Computed values

* one Rh atom adsorbed on free-standing monolayer h-BN with a six-atom (one-ring) hole whose 6 rim atoms are each capped by one H, at the transition state for passing through: r2SCAN+rVV10 absolute out-of-plane displacement from the sheet mid-plane 1.61 angstrom, Bader charge on the Rh atom 0.12 e, μ_Rh (Hirshfeld) 0.90 μB, spin moment of the whole cell (N↑ − N↓) 1 μB, shortest Rh–B distance d$_{min}$ 2.21 angstrom, shortest Rh–N distance d$_{min}$ 2.28 angstrom
* reaction Mo((CH3)3CN)2Cl2* + Si* → Mo((CH3)3CN)2Cl* + SiCl* on Mo(110): rev-vdW-DF2 (remark: this method missed its lab check) barrier height from the separately adsorbed reactants 1.08 eV
* vacuum-separated ZrO$_{2}$ (001) slab containing 8 cation planes and constructed from the non-centrosymmetric orthorhombic structure (space group Pca2_1), polar axis c, with 2 × (O replaced by 2 F) on each face per 27 Å² cell, faces named by its polarization as cut: LDA on r2SCAN+rVV10 geometries (remark: not checked against measurements; the film left that phase as it relaxed, and what it became depends on the search) area-normalized excess energy ΔE/2A (average of both faces, relative to the crystal and free HF and H$_{2}$O at 0 K) -1.618 J/m2, formation energy relative to bulk monoclinic P21/c and gas-phase HF and H$_{2}$O at 0 K -296.8 meV per cation, vacuum-level shift on going from the negatively to the positively polarised face 0.00 eV
* Zn-covered Rh(111) surface (atomic Zn adlayer), 1.01 nm² cell: r2SCAN+rVV10//rev-vdW-DF2 (remark: not checked against measurements; at best metastable in rev-vdW-DF2; lies above a mixture of thinner and denser layers in rev-vdW-DF2; the slab's lower magnetic state isn't used) ΔE$_{ads}$ per adsorbate (mean, 17.9 nm^-2, negative = exothermic) -2.29 eV
* initial intermediate in aqueous-phase Ga–O bond breaking by HF$_{2}$⁻ in the Ga(OH)$_{2}$(H$_{2}$O)–OGa(OH)$_{2}$(H$_{2}$O) cluster model of Ga$_{2}$O$_{3}$, 3 further explicit waters, etchant at 1 mol/L, a path on which the metal first binds the new group; at this point: with the bond whole and a new group other than water on the metal: B3LYP-D4/C-PCM Ga(central)–O(leaving) bond length 1.889 angstrom, Ga-F bond length (entering group) 1.827 angstrom, angle between the newly formed bond and the leaving-group bond 105 °
* Al [Fm-3m], freestanding (111) thin film (t = 0.69 nm), 3 atomic layers, with 7.3 H atoms/nm² adsorbed in an ordered layer on the top face, 300 K, current along [10-1], by projection on atomic spheres: r2SCAN (remark: the adsorbed layer is unstable against desorbing as molecules) proportion of the total ballistic conductance G$_{bal}$ in the hydrogen adlayer 3.7 %, G$_{layer}$/G$_{total}$ (ballistic, layer 1 from the top) 31.9 %, G$_{layer}$/G$_{total}$ (ballistic, layer 2 from the top) 34.1 %, G$_{layer}$/G$_{total}$ (ballistic, layer 3 from the top) 30.3 %
* zinc-blende CdS [F-43m], interstitial Mo, in the growth that favours it most, with chemical potentials relative to the elements of 0 eV for Mo: r2SCAN with HSE06 band edges (remark: a lower state may be missing; an unsure finite-size correction; not checked against measurements) defect formation energy at the valence band maximum (q = +4) -0.69 eV, defect formation energy at the valence band maximum (q = +3) -0.37 eV, ΔH$_{f}$ (E$_{F}$ = E$_{VBM}$ + E$_{g}$/2) 2.79 eV
* Co4SnSb12 [Im-3], r2SCAN structure: PBEsol + Boltzmann transport with a constant mean free path (remark: the same calculation in r2SCAN missed its lab check) n$_{H}$(295 K) from the magnitude of the mean Hall coefficient 1.31 ×10²² cm⁻³, Hall mobility at 295 K normalized to a 1 nm mean free path 1.75 cm2/V·s
* glassy InGaZnO$_{4}$, O atom (bonded to 2 In, 1 Ga and 1 Zn; 3.40 Å from the defect) at an O vacancy holding one H (charge -1; as H on metal; the missing O was bonded to 2 Ga and 1 Zn; nearest metals Ga at 1.9 Å, Zn at 2.5 Å, Ga at 2.9 Å, Ga at 3.1 Å and In at 3.6 Å): r2SCAN (remark: such values missed their lab check; a learned potential made the glass; metals trap two of the electrons, and in HSE06 such forms are almost never as stable as charge +1; includes a lasting rearrangement of the glass; the sign means little, as η is near 1) ¹⁷O quadrupolar coupling constant C_Q -3.03 MHz, quadrupole asymmetry parameter η 0.97
* SiH$_{2}$ adsorbed on RhSi(011) (MnP type, b < a < c setting) with Si termination: rev-vdW-DF2 net charge of the adsorbed species by Bader analysis 0.47 e, ΔΦ upon adsorption (1 adsorbate per 1.58 nm²) -0.04 eV, top harmonic vibrational frequency of the adsorbed species 2101 cm⁻¹
* HfZrO$_{4}$ [Pc], La$_{\mathrm{Zr}}$, polar orthorhombic phase, Hf and Zr in alternate (001) planes, charge -1, atom: Hf with 7 O at 2.01 to 2.32 Å, 3.7 Å from the defect: r2SCAN ΔSCF (remark: such values missed their lab check, which had only other elements; the frozen core may make Hf's shifts 10 to 20% too large) ΔE$_{B}$(Hf 4f) relative to the perfect crystal -0.29 eV, initial-state Hf 4f binding-energy shift with respect to the pristine crystal -0.29 eV, final-state term of the Hf 4f CLS (referenced to the defect-free bulk) 0.00 eV
* tetragonal P42/nmc HfO$_{2}$ co-doped with Ta on 6.25% of cation sites and N on 3.12% of anion sites, stress-free, one quasi-random Hf30Ta2O62N2 cell: LDA (remark: not checked against measurements; the tetragonal cell is distorted, and is tetragonal only on average) tr(ε$_{∞}$)/3 5.33
* fluorine substituting for oxygen in amorphous indium gallium zinc oxide (In:Ga:Zn = 1:3:2), at an O site originally bonded to Ga at 1.85 Å, In at 2.06 Å, In at 2.12 Å, Zn at 2.47 Å: HSE06 (relaxed in HSE06) (remark: a learned potential made the glass; not checked against measurements; one site in one model; the ion has left its site, so it's more like an interstitial near a neutral vacancy) (-/+) defect level below the bottom of the conduction band -0.38 eV
* glassy In$_{2}$O$_{3}$, O atom (bonded to 4 In at 2.10 to 2.38 Å), defect-free, quenched sample 3: LAK on r2SCAN geometries (remark: such values missed their lab check; a learned potential made the glass; the sign means little, as η is near 1) ¹⁷O quadrupolar coupling constant C_Q 2.25 MHz
* amorphous indium gallium zinc oxide with an atomic ratio of In:Ga:Zn = 2:1:1, In atom (bonded to 6 O; 3.86 Å from the defect) at an O vacancy (charge 0; the missing O was bonded to 3 In and 1 Ga; nearest metals In at 1.8 Å, Ga at 1.9 Å, In at 2.6 Å, In at 3.4 Å and In at 3.6 Å): HSE06 on r2SCAN geometries (remark: such values missed their lab check, which had only other elements; a learned potential made the glass) ¹¹⁵In NMR quadrupolar coupling parameter C_Q -210 MHz
* H diffusion in tetragonal MoSi$_{2}$ from the subsurface toward the Si-terminated (112) facet, the most weakly bound atom of an adsorbed layer of 9.7 H atoms/nm² (8 per cell), with the others left on the surface, from its most stable site 2.15 to 4.3 Å deep to that up to 2.15 Å deep, no tunneling: r2SCAN+rVV10 + harmonic transition-state theory on rescaled rev-vdW-DF2 geometries and vibrations (remark: not checked against measurements; a lower minimum on the inner side makes the barrier from there higher) log₁₀[k(200 °C)/s⁻¹] 11.3, log₁₀[k(300 °C)/s⁻¹] 11.7, log₁₀[k(400 °C)/s⁻¹] 11.9
* 0.25 ML O(hcp)/Ru(0001)-(2×2), C atom (in C5CrO5; bonded to O and Cr, and to 3 Ru of the surface; one of 2 alike) of reacted Cr(CO)6 (split into C5CrO5 (on Ru) and CO (on Ru)), coverage 0.99 per nm²: RPBE ΔSCF on r2SCAN+rVV10 geometries (remark: not checked against measurements; other products may be lower) C 1s CLS with the bare substrate's work function added, vs. gaseous Cr(CO)$_{6}$ (C site bonded to O and Cr) -2.91 eV
* zinc-blende GaAs [F-43m], Sn$_{\mathrm{As}}$, charge -1, no free-carrier scattering, 1e20 defects/cm³: HSE06 (partly with r2SCAN force constants) + T-matrix and Boltzmann transport (remark: the same calculation in r2SCAN missed its lab check on dopants that give free carriers; the defect's scattering is probably a little low) average inverse relaxation time for phonon-defect scattering at 0.5 THz 0.011 ns⁻¹, average inverse relaxation time for phonon-defect scattering at 1 THz 0.25 ns⁻¹, average inverse relaxation time for phonon-defect scattering at 1.5 THz 3.1 ns⁻¹, average inverse relaxation time for phonon-defect scattering at 2 THz 59 ns⁻¹, average inverse relaxation time for phonon-defect scattering at 3 THz 36 ns⁻¹, average inverse relaxation time for phonon-defect scattering at 4 THz 2.2 ns⁻¹
* surface reaction cyclo[C(CH$_{3}$)(SiI$_{2}$)CHCHCHCH](ads) → MeCp(ads) + SiI$_{2}$(ads) on PtSi(011) with Si termination (b < a < c setting): harmonic transition-state theory on r2SCAN+rVV10//rev-vdW-DF2 (remark: the same calculation in rev-vdW-DF2 missed its lab check on barriers) log10 of the forward rate constant in s⁻¹ at 200 °C -2.1, log10 of the forward rate constant in s⁻¹ at 300 °C 0.7, log10 of the forward rate constant in s⁻¹ at 400 °C 2.7, log10 of the backward rate constant in site⁻¹ s⁻¹ at 300 °C and unit coverages 2.9
* HMe-amd adsorbed on Al-terminated θ-CuAl2(001), HMe-amd: N,N'-dimethylacetamidine: r2SCAN+rVV10//rev-vdW-DF2 (remark: the same calculation in rev-vdW-DF2 missed its lab check) adsorption energy ΔE$_{ads}$ (exothermic negative) -2.33 eV, E$_{f}$ [CH$_{4}$(g)/NH$_{3}$(g)/H$_{2}$(g) reference] 2.82 eV
* gaseous ZrCl4(OH2)⁺, doublet, cation of: aquatetrachlorozirconium: ωB97X-D3(BJ) θ$_{max}$(Cl–Zr–O) 145 °
* gas-phase dissociative electron attachment e⁻ + GaMe(iBu) → Ga(iBu) + CH3⁻: B2GP-PLYP-D3(BJ)//ωB97X-D3(BJ) (remark: not checked against measurements) 0 K thermochemical threshold energy 1.49 eV
* L12 TiRh$_{3}$: RPBE (remark: not checked against measurements) ρ₀ × λ, isotropic constant electron mean free path 7.13 ×10⁻¹⁶ Ω m²
* H2O adsorbed on α-quartz SiO2(10-10) with 7.6 vicinal silanols per nm², coverage 0.76 per nm², intact: rev-vdW-DF2//r2SCAN+rVV10 (remark: the same calculation in r2SCAN+rVV10 missed its lab check) adsorbate binding energy E$_{b}$ (more negative = stronger binding) -0.60 eV
* W(110)/amorphous HfO$_{2}$/W(110) stack, O atom (bonded to 4 Hf at 2.18 to 2.25 Å; 4.1 Å into the amorphous HfO2 from the electrode's outer plane) in a stack: PBEsol ΔSCF on r2SCAN geometries (remark: atoms' shifts narrowly missed their lab check; one small model of the interface; the stack has a lower, rebuilt form; the shift's zero is unsure by a few tenths of an eV) oxygen 1s binding energy minus its average over the amorphous HfO$_{2}$ region 3 to 5.5 Å away from the metal 0.18 eV, O 1s BE shift excluding final-state screening, referenced to the mean line of the amorphous HfO$_{2}$ region 3 to 5.5 Å from the metal 0.02 eV, final-state contribution to the O 1s core-level shift relative to the mean line in amorphous HfO$_{2}$ 3 to 5.5 Å from the metal 0.16 eV
* gas-phase reaction Hf(CH3O)3Cp + SiH(NH2)3 → HfH(CH3O)2Cp + Si(NH2)3(OCH3), second reactant: a molecular model of a hydride on nitride; surface modeled: silicon nitride: ωB97X-D3(BJ) (remark: another of the model's groups binds in the highest saddle, which may lie too low) activation entropy ΔS‡ at 298 K and 1 bar for the singlet pathway from isolated reactants -239.8 J/(mol K), ΔZPE‡ (singlet, relative to separated reactants) 13.6 kJ mol⁻¹
* a Si vacancy near the interface of SiO2 on Si0.75Ge0.25(001) strained to Si, 3.3 Å into the Si0.75Ge0.25 from interface 2, at a site bonded to 1 Ge + 3 Si: HSE06 (remark: one site in one model; a metastable level; the defect moves or rebonds away from this site; a nearby site is lower; a lower state of another sort isn't counted; not converged with the cell's size; this method missed its lab check; includes rebonding) trap energy E$_{T}$ − E$_{v}$ in Si$_{0.75}$Ge$_{0.25}$ band-edge reference, vertical transition +2 → +1 -0.15 eV, configuration-coordinate difference ΔQ between the +2 and +1 charge states 23.6 amu^½ Å
* dissociative electron attachment to gas-phase Zn(NCO)$_{2}$ producing Zn(NCO)⁻ and NCO: B2GP-PLYP-D3(BJ)//ωB97X-D3(BJ) (remark: not checked against measurements) 0 K thermochemical threshold energy 2.28 eV
* gaseous CuCp: PBE0-D3(BJ) interatomic distance between the central copper atom and the carbon atom of the ligand 2.158 angstrom, intrinsic atomic orbital charge on the central Cu 0.89 e, net atomic charge of the central copper atom by Bader partitioning 0.54 e
* TiN(111) ending in a complete oxygen layer at the would-be nitrogen sites, with every third O atom bonded to H, (cyclopentadienyl)trimethoxohafnium adsorbed, 0.93 nm² cell, gas at 10 Pa: transition-state theory on optB88-vdW//r2SCAN+rVV10 (remark: not checked against measurements; crowded by its periodic images) log10 of the equilibrium site occupancy (fraction of sites) by the intact molecule at 250 °C, neglecting reactions -1.8
* hydrogenated amorphous silicon carbon nitride (SiCN:H) with 39 at.% H (model composition Si$_{36}$N$_{22}$C$_{28}$H$_{54}$), reaction Si-H + H2S → Si-SH + H2 of one molecule with one Si-H bond, at one 1.49 Å bond picked as typical, with the attacked Si bonded to H at 1.49, N at 1.73, N at 1.78 and C at 1.95 Å, and the leaving H to 1 Si, with the molecule beside it, before it reacts: r2SCAN+rVV10 (remark: the glass is a bond-switching model) attacked-Si Bader charge 2.88 e, Bader effective charge of the departing H atom -0.68 e, Bader charge on the S atom of the molecule 0.06 e, Bader charge on the transferred H atom -0.02 e
* H-terminated Si(110) surface, one H atop each top Si atom, after Cl substitution of 2.4 H nm⁻², reaction H(surface) + 1/2 Cl2(g) → Cl(surface) + 1/2 H2(g), 1.25 nm² cell: RPBE//r2SCAN+rVV10 (remark: r2SCAN+rVV10 missed its lab check on metals) average reaction energy from zero to this coverage -1.45 eV